Calculated properties

Compound	Case	Method	Remark	Forward barrier height [eV]	Back-reaction barrier, Eb,rev [eV]	Reaction energy ΔEr (EFS − EIS) [eV]
near-interface Si dangling bond (back bonds: 2 Si, 1 O) in a Hf₀.₅Zr₀.₅O₂/SiO₂/Si(001) stack	0.5 Å into the Si from interface 4, the lower (001) face of Si against SiO2, total charge 0, reaction: Si• + H2 → Si-H + H	HISS	one path at one site in one model; the released atom ends up bonded, not free; the same calculation in HSE06 missed its lab check	0.99	1.47	-0.48